At the SevenNet-l3i5 (machine-learned potential) level, Ga5AlP2As4 (C2/m) shows a Voigt–Reuss–Hill shear modulus of 25.66 GPa, a Young's modulus (Voigt–Reuss–Hill average) of 68.40 GPa, a highest zone-center phonon frequency of the computed cell of 294.4 cm^-1, an isotropic Poisson ratio (VRH) of 0.333, a vL (polycrystal) of 4.322 km s⁻¹ and a polycrystalline shear wave velocity of 2.164 km s⁻¹.
According to SevenNet-l3i5 (machine-learned potential), Al3Ga2N4P (I-4m2) (remark: doubtful: it relaxed to a cell whose proportions differ from the given one's by over 8%) has a Voigt–Reuss–Hill shear modulus of 59.97 GPa, a Young's modulus (Voigt–Reuss–Hill average) of 157.9 GPa, a c11 of 248.8 GPa, a c12 of 57.94 GPa, a c13 of 119.9 GPa and a c33 of 200.4 GPa.